Computed values

amorphous InGaZnO4 (a-InGaZnO4), O atom (bonded to 1 In and 3 Zn; 2.74 Å from the defect) at interstitial H (charge -1; as a hydroxyl; nearest metals Zn at 2.4 Å, Zn at 2.4 Å, Zn at 2.5 Å, In at 2.7 Å and Ga at 2.8 Å)
functional: LAK on r2SCAN geometries
remark: such values missed their lab check; a learned potential made the glass; metals trap two of the electrons, and in HSE06 such forms are almost never as stable as charge +1; includes a lasting rearrangement of the glass
¹⁷O quadrupolar coupling constant C_Q: 2.17 MHz